First-principles data

We ran r2SCAN+rVV10 on a polar o-phase (Pca21) ZrO₂ (111) film with 5 layers of metal ions and vacuum on both sides (c as the polar axis, 4 surface oxygen exchanged one-for-one for NH on each side per 46 Å² cell) (remark: not checked against measurements) and found that its average M–N_4c bond length on the positive polar face is 2.11 Å, its mean Bader charge qB of μ_4-N at the surface on the positive side of the polarization is -1.65 e, its average M–(μ_3-NH) bond length at the P+ surface is 2.30 Å, its Bader charge averaged over NH species bonded to 3 cations at the surface with positive bound charge is -1.25 e, its average M–(μ_2-NH₂) bond length at the P+ surface is 2.39 Å and its Bader charge averaged over NH₂ species bonded to 2 cations at the surface with positive bound charge is -0.69 e. We ran r2SCAN+rVV10 on a free-standing (110) slab of monoclinic (P21/c) HfO₂ with 8 cation layers (replacement of 3 O by 2 N at an areal density of 1 per 38 Å² on each face) (remark: not checked against measurements) and found that its mean bond length of N bound to 4 cations (inside the film) is 2.15 Å and its mean Bader charge of N bound to 4 cations (inside the film) is -1.75 e.